TASK gives extra O atom at an interstitial site near the amorphous ZrO2/amorphous Al2O3 interface (host a-ZrO2, depth from interface 1: 5.3 Å, bonded neighbors: 3 Zr at q = +2, 3 Zr at q = -2) (remark: one site in one model; a metastable level in HSE06; not converged with the cell's size; its depth differs with its charge; the same calculation in HSE06 missed its lab check) a (-1/-2) charge transition level above the VBM of amorphous ZrO2 of 1.16 eV.